Calculated properties

## clean Cu(111) vs. amorphous SiO2 with 4.1 OH/nm², initial uptake of (cyclopentadienyl)trimethoxohafnium after the inhibitor bis(dimethylamino)dimethylsilane (100 Pa; a full layer wherever it stays), at 10 Pa precursor
transition-state theory on r²SCAN+rVV10 (no better than guessing on published processes) results
remark: this method missed its lab check on sticking probabilities; first steps on ideal surfaces, not a film's selectivity; one patch of a glass that a learned potential made; the limits are for a further step that takes 1 s or no time; the slab has a lower form; this approach missed its lab check on selectivity; uptake on SiO2 is rough
lower limit of log10 of the uptake rate on Cu(111) over that on SiO2 (150 °C): 7.2
lower limit of log10 of the uptake rate on Cu(111) over that on SiO2 (250 °C): 3.9
lower limit of log10 of the uptake rate on Cu(111) over that on SiO2 (350 °C): 2.7
upper limit of log10 of the uptake rate on Cu(111) over that on SiO2 (150 °C): 8.7
upper limit of log10 of the uptake rate on Cu(111) over that on SiO2 (250 °C): 7.8
upper limit of log10 of the uptake rate on Cu(111) over that on SiO2 (350 °C): 6.9